Simulation summary

formula; case; functional; remark; result
wurtzite Ga0.75Sc0.25N doped with 4.17% La on the cation sites; stress-free, one quasi-random Ga34Sc12La2N48 cell, single domain; HSE06; not checked against measurements; "e33 1.58 C/m2; e31 -0.50 C/m2; e15 -0.30 C/m2; e31,f piezoelectric coefficient of a substrate-clamped film -1.23 C/m2"
polar orthorhombic (Pca21) Hf0.5Zr0.5O2 with La on 6.25% of the cation sites, Ce on 3.12% of the cation sites and compensating vacancies on 1.56% of the O sites; stress-free, one quasi-random Zr15Hf14La2CeO63 cell, single domain, axis 1 the long one and 3 along the polarization as counted from fluorite; PBEsol; not checked against measurements; "e33 -1.39 C/m2; e31 -1.15 C/m2; e32 -1.41 C/m2; e15 -0.18 C/m2; e24 0.71 C/m2"
wurtzite ZnO with Li on 25% of the cation sites and Al on 25% of the cation sites; stress-free, one quasi-random Zn24Li12Al12O48 cell, single domain; r2SCAN; not checked against measurements; "e33 1.27 C/m2; e31 -0.49 C/m2; e15 -0.47 C/m2; e31,f piezoelectric coefficient of a substrate-clamped film -1.04 C/m2"
o-ZrO2 (Pca21) with Ce on 12.5% of cation sites in a clustered arrangement; stress-free, Zr28Ce4O64 cell, single domain, axis 1 the long one and 3 along the polarization as counted from fluorite; PBEsol; not checked against measurements; "e33 -1.66 C/m2; e31 -1.24 C/m2; e32 -1.68 C/m2; e15 -0.14 C/m2; e24 0.77 C/m2"
wurtzite Al0.67Sc0.33N with 8.33% Mg and 8.33% Si on the cation sublattice; stress-free, one quasi-random Al24Sc16Si4Mg4N48 cell, single domain; LDA; not checked against measurements; "e33 3.10 C/m2; e31 -0.80 C/m2; e15 -0.27 C/m2; e31,f piezoelectric coefficient of a substrate-clamped film -3.45 C/m2"
wurtzite Al0.75Sc0.25N with Zr on 18.8% of the cation sites and compensating vacancies on 6.25% of the cation sites; stress-free, one quasi-random Al24Sc12Zr9N48 cell, single domain; HSE06; not checked against measurements; "e33 3.63 C/m2; e31 -0.75 C/m2; e15 -0.07 C/m2; e31,f piezoelectric coefficient of a substrate-clamped film -3.57 C/m2"
wurtzite Al0.67Sc0.33N doped with 16.7% Y on the cation sites; (0001) film at -1% biaxial strain, one quasi-random Al24Sc16Y8N48 cell, single domain; r2SCAN+rVV10; not checked against measurements; "e33 2.62 C/m2; e31 -0.83 C/m2; e15 -0.32 C/m2; e31,f piezoelectric coefficient of a substrate-clamped film -2.73 C/m2"
Pca2_1 Hf0.5Zr0.5O2:(Al,Sc) with 6.25% Al and 6.25% Sc on the cation sublattice and 3.12% charge-compensating V_O on the O sublattice; stress-free, one quasi-random Hf14Zr14Al2Sc2O62 cell, single domain, axis 1 the long one and 3 along the polarization as counted from fluorite; PBEsol; "not checked against measurements; a more distorted form of the stress-free polar phase is lower"; "e33 -1.95 C/m2; e31 -1.69 C/m2; e32 -2.09 C/m2; e15 -0.35 C/m2; e24 0.91 C/m2"
wurtzite Al0.83Sc0.17N doped with 4.17% In on the cation sites; stress-free, one quasi-random Al38Sc8In2N48 cell, single domain; r2SCAN; not checked against measurements; "e33 1.79 C/m2; e31 -0.65 C/m2; e15 -0.29 C/m2; e31,f piezoelectric coefficient of a substrate-clamped film -1.39 C/m2"
cation-codoped polar orthorhombic Hf0.5Zr0.5O2 containing Lu (12.5% of cation sites) and Nb (12.5% of cation sites); stress-free, one quasi-random Hf12Zr12Lu4Nb4O64 cell, single domain, axis 1 the long one and 3 along the polarization as counted from fluorite; HSE06; not checked against measurements; "e33 -1.59 C/m2; e31 -2.74 C/m2; e32 -1.92 C/m2; e15 -0.46 C/m2; e24 0.65 C/m2"
wurtzite Al0.67Sc0.33N doped with 33.3% Ga on the cation sites; stress-free, one quasi-random Sc16Al16Ga16N48 cell, single domain; LDA; not checked against measurements; "e33 2.26 C/m2; e31 -0.69 C/m2; e15 -0.28 C/m2; e31,f piezoelectric coefficient of a substrate-clamped film -2.12 C/m2"
ZrO2:Er (Pca2₁, 6.25% cation-site substitution, 1.56% of O sites vacant for charge balance); (001) film at -2% biaxial strain, one quasi-random Zr30Er2O63 cell, single domain, axis 1 the long one and 3 along the polarization as counted from fluorite; PBEsol; "not checked against measurements; functionals disagree widely"; e33 -0.79 C/m2
wurtzite AlN doped with 8.33% Er on the cation sites; stress-free, one quasi-random Al44Er4N48 cell, single domain; HSE06; not checked against measurements; "e33 1.71 C/m2; e31 -0.65 C/m2; e15 -0.32 C/m2; e31,f piezoelectric coefficient of a substrate-clamped film -1.27 C/m2"
Hf0.5Zr0.5O2:Dy (Pca2₁, 6.25% cation-site substitution, 1.56% of O sites vacant for charge balance); stress-free, one quasi-random Hf15Zr15Dy2O63 cell, single domain, axis 1 the long one and 3 along the polarization as counted from fluorite; LDA; not checked against measurements; "e33 -1.54 C/m2; e31 -0.92 C/m2; e32 -1.48 C/m2; e15 -0.10 C/m2; e24 0.72 C/m2"
wurtzite GaN doped with 4.17% Sb on the cation sites; stress-free, one quasi-random Ga46Sb2N48 cell, single domain; r2SCAN+rVV10; "not checked against measurements; functionals disagree widely"; e33 0.30 C/m2
HfO2:Lu (Pca2₁, 12.5% cation-site substitution, 3.12% of O sites vacant for charge balance); stress-free, one quasi-random Hf28Lu4O62 cell, single domain, axis 1 the long one and 3 along the polarization as counted from fluorite; LDA; not checked against measurements; "e33 -0.71 C/m2; e31 0.41 C/m2; e32 -0.95 C/m2; e15 0.34 C/m2; e24 0.80 C/m2"